DFT results

BEEF-vdW on rev-vdW-DF2 geometries gives an ordered monolayer of the alkyne C8H6 (R-C≡CH → RCC* + ½ H2, R = phenyl) on bare Ta(110) (3.72 molecules per nm², 2 per cell) (remark: not checked against measurements) a reaction energy per molecule relative to the uncoated surface and gas-phase molecules (negative = favorable) of -3.79 eV and a work function of the bare surface of 5.01 eV. optB88-vdW on rev-vdW-DF2 geometries gives an ordered monolayer of the phosphonic acid C4H11O3P (R-PO(OH)2 → RPO3H* + ½ H2, R = butyl) on adsorbate-free Rh(111) surface (molecular coverage 3.22 nm⁻², 1 per periodic cell) (remark: not checked against measurements) a reaction energy per molecule relative to the uncoated surface and gas-phase molecules (negative = favorable) of -2.00 eV. rev-vdW-DF2 gives an ordered monolayer of the phosphonic acid C6H2F5O3P (R-PO(OH)2 → RPO3H* + ½ H2, R = pentafluorophenyl) on adsorbate-free Cu(100) surface (molecular coverage 3.94 nm⁻², 2 per periodic cell) (remark: not checked against measurements) a reaction energy per molecule relative to the uncoated surface and gas-phase molecules (negative = favorable) of -2.07 eV, an energy change per unit area on reaction of the gas with the uncoated surface (negative if energy is released) of -8.2 eV/nm² and a work function of the bare surface of 4.84 eV. r²SCAN+rVV10 on rev-vdW-DF2 geometries predicts that an ordered monolayer of the phosphonic acid C8H19O3P (R-PO(OH)2 → RPO3H* + ½ H2, R = octyl) on clean β-Mo₂N (001) surface (molecular coverage 3.69 nm⁻², 2 per periodic cell) (remark: not checked against measurements; r2SCAN+rVV10's magnetism here may be an artefact; the uncoated surface has a lower, rebuilt form; protons moved, so the layer isn't quite the equation's product) has a reaction energy per molecule relative to the uncoated surface and gas-phase molecules (negative = favorable) of -4.03 eV. r²SCAN+rVV10 on rev-vdW-DF2 geometries gives an ordered monolayer of the carboxylic acid C11H5F17O2 (R-COOH → RCOO* + H*, R = 1H,1H,2H,2H-perfluorodecyl, H* on a surface anion) on bare hexagonal La2O3(0001) (2.99 molecules per nm², 2 per cell) (remark: not checked against measurements; includes a rearrangement of the surface) a reaction energy per molecule relative to the uncoated surface and gas-phase molecules (negative = favorable) of -2.83 eV. rev-vdW-DF2 predicts that an ordered monolayer of the thiol C11H24S (R-SH → RS* + ½ H2, R = undecyl) on bare Ni(111) (5.5 molecules per nm², 2 per cell) (remark: not checked against measurements) has a reaction energy per molecule relative to the uncoated surface and gas-phase molecules (negative = favorable) of -2.51 eV, an energy change per unit area on reaction of the gas with the uncoated surface (negative if energy is released) of -13.8 eV/nm² and a work function of the bare surface of 5.37 eV. r²SCAN+rVV10 on rev-vdW-DF2 geometries gives an ordered monolayer of the carboxylic acid C12H25NO2 (R-COOH → RCOO* + H*, R = 11-aminoundecyl, H* on a surface anion) on unfunctionalized GaN(10-10) (molecular coverage 2.43 nm⁻², 2 per periodic cell) (remark: not checked against measurements) a reaction energy per molecule relative to the uncoated surface and gas-phase molecules (negative = favorable) of -4.58 eV. optB88-vdW on rev-vdW-DF2 geometries gives an ordered monolayer of the carboxylic acid C5H10O2 (R-COOH → RCOO* + ½ H2, R = butyl) on adsorbate-free Al(111) surface (molecular coverage 3.63 nm⁻², 1 per periodic cell) (remark: not checked against measurements; a thicker slab binds a little more weakly) a reaction energy per molecule relative to the uncoated surface and gas-phase molecules (negative = favorable) of -2.35 eV. rev-vdW-DF2 predicts that an ordered monolayer of the phosphonic acid C6H6F9O3P (R-PO(OH)2 → RPO3H* + H*, R = 1H,1H,2H,2H-perfluorohexyl, H* on a surface anion) on bare TiO₂(110) in the rutile structure (molecular coverage 2.61 nm⁻², 1 per periodic cell) (remark: not checked against measurements; sensitive to the slab's thickness) has a reaction energy per molecule relative to the uncoated surface and gas-phase molecules (negative = favorable) of -2.96 eV and an energy change per unit area on reaction of the gas with the uncoated surface (negative if energy is released) of -7.7 eV/nm². BEEF-vdW on rev-vdW-DF2 geometries gives an ordered monolayer of the carboxylic acid C12H24O2 (R-COOH → RCOO* + ½ H2, R = undecyl) on adsorbate-free Pt(111) surface (molecular coverage 4.28 nm⁻², 2 per periodic cell) (remark: not checked against measurements) a reaction energy per molecule relative to the uncoated surface and gas-phase molecules (negative = favorable) of -0.57 eV and a work function of the bare surface of 5.92 eV. rev-vdW-DF2 predicts that an ordered monolayer of the amine C4H11N (R-NH2 → RNH2*, R = butyl) on bare rutile SnO2(110) (3.11 molecules per nm², 2 per cell) (remark: not checked against measurements; sensitive to the slab's thickness) has a reaction energy per molecule relative to the uncoated surface and gas-phase molecules (negative = favorable) of -2.03 eV and an energy change per unit area on reaction of the gas with the uncoated surface (negative if energy is released) of -6.3 eV/nm². optB88-vdW on rev-vdW-DF2 geometries gives an ordered monolayer of the alcohol C8H18O (R-OH → RO* + ½ H2, R = octyl) on adsorbate-free Mo(110) surface (molecular coverage 3.58 nm⁻², 1 per periodic cell) (remark: not checked against measurements) a reaction energy per molecule relative to the uncoated surface and gas-phase molecules (negative = favorable) of -2.62 eV. r²SCAN+rVV10 on rev-vdW-DF2 geometries predicts that an ordered monolayer of the phosphonic acid C4H11O3P (R-PO(OH)2 → RPO3H* + H*, R = butyl, H* on a surface anion) on unfunctionalized AlN(10-10) (molecular coverage 3.24 nm⁻², 1 per periodic cell) (remark: not checked against measurements; protons moved, so the layer isn't quite the equation's product) has a reaction energy per molecule relative to the uncoated surface and gas-phase molecules (negative = favorable) of -7.21 eV. r²SCAN+rVV10 on rev-vdW-DF2 geometries gives an ordered monolayer of the thiol C12H23F3S (R-SH → RS* + ½ H2, R = 12,12,12-trifluorododecyl) on unfunctionalized NiAl(110) (molecular coverage 4.33 nm⁻², 1 per periodic cell) (remark: not checked against measurements) a reaction energy per molecule relative to the uncoated surface and gas-phase molecules (negative = favorable) of -2.23 eV and a work function of the bare surface of 4.90 eV. r²SCAN+rVV10 on rev-vdW-DF2 geometries predicts that an ordered monolayer of the carboxylic acid C11H5F17O2 (R-COOH → RCOO* + ½ H2, R = 1H,1H,2H,2H-perfluorodecyl) on adsorbate-free Re(0001) surface (molecular coverage 2.54 nm⁻², 1 per periodic cell) (remark: not checked against measurements) has a reaction energy per molecule relative to the uncoated surface and gas-phase molecules (negative = favorable) of -2.31 eV and a work function of the bare surface of 5.17 eV. rev-vdW-DF2 gives an ordered monolayer of the alkene C9H10 (Si-H* + R-CH=CH2 → Si-CH2CH2R*, R = benzyl) on Si(111) with a full monolayer of atomic H in atop positions (molecular coverage 5.21 nm⁻², 2 per periodic cell) (remark: not checked against measurements) a reaction energy per molecule relative to the uncoated surface and gas-phase molecules (negative = favorable) of -1.41 eV and an energy change per unit area on reaction of the gas with the uncoated surface (negative if energy is released) of -7.3 eV/nm².